## beta-Ga2O3 [#12], Cu_Ga center, charge state +1, total spin 3/2, Ga site with CN = 6 (avg. Ga–O 2.00 Å), point group ≈ Cs
PBEsol on HSE06 geometries results
remark: not a gapped ground state in this method
total copper spin population: 0.94 electrons
total gallium spin population: 0.01 electrons
total oxygen spin population: 2.05 electrons

## wurtzite ZnO [P63mc], Cu on Zn's site, charge 0, spin 1/2, about Cs symmetry
PBEsol on HSE06 geometries results
remark: not a gapped ground state in this method; its structure isn't quite that of the measured centre
total copper spin population: 0.60 electrons
total oxygen spin population: 0.36 electrons
total zinc spin population: 0.04 electrons

## sinoite (Si2N2O), Cu_Si center, defect charge 0, electron spin 3/2, point symmetry ~C1
PBEsol on HSE06 geometries results
total copper spin population: 0.89 electrons
total nitrogen spin population: 1.68 electrons
total oxygen spin population: 0.34 electrons
total silicon spin population: 0.09 electrons

## HfZrO4 [Pc], Cu on Hf's site, polar orthorhombic phase, Hf and Zr in alternate (001) planes, charge -1, spin 1, about C1 symmetry
PBEsol on HSE06 geometries results
total copper spin population: 0.87 electrons
total hafnium spin population: 0.01 electrons
total oxygen spin population: 1.11 electrons
total zirconium spin population: 0.01 electrons

## zinc-blende SiGe [F-43m], Cu on Si's site, an ordered alloy, charge -2, spin 1/2, about Cs symmetry
PBEsol on HSE06 geometries results
total copper spin population: 0.17 electrons
total germanium spin population: 0.49 electrons
total silicon spin population: 0.34 electrons

## anatase TiO2 [#141], Cu_Ti center, 0 charge state, S = 3/2, near-C2v symmetry
PBEsol on HSE06 geometries results
remark: a lower, rearranged state exists
total copper spin population: 0.93 electrons
total oxygen spin population: 2.05 electrons
total titanium spin population: 0.03 electrons

## α-quartz SiO2 [P3221], N on O's site next to interstitial Cu, charge -1, spin 1/2, about C1 symmetry
r²SCAN on HSE06 geometries results
remark: this charge is never the stable one
total copper spin population: 0.31 electrons
total nitrogen spin population: 0.04 electrons
total oxygen spin population: 0.41 electrons
total silicon spin population: 0.24 electrons

## monoclinic HfO2, Cu_Hf center, defect charge 0, electron spin 1/2, point symmetry ~C1
DD-PBE0 on HSE06 geometries results
remark: a lower, rearranged state exists
total copper spin population: 0.00 electrons
total hafnium spin population: -0.03 electrons
total oxygen spin population: 1.03 electrons